4H-silicon carbide, vanadium incorporated on the Si sublattice complexed with a C vacancy, 4H polytype, charge +2, spin 1/2, on the hexagonal site of C and the quasi-cubic site of Si, about Cs symmetry, nucleus: V with 3 C at 1.93 to 2.06 Å, part of the defect and with the most spin by PBEsol on HSE06 geometries (remark: not checked against measurements) => quadrupole coupling eQVzz/h of ⁵¹V 3.39 MHz